Calculated properties

compound & case & method & remark & shortest bond length between an N atom of the adsorbate and an W atom of the surface [Å] \\
\hline
HNMe2 adsorbed on bare tetragonal W2N(001), of the β-Mo2N type & coverage 0.68 per nm², intact & rev-vdW-DF2 & the surface is metastable, as it has a lower form & 2.28 \\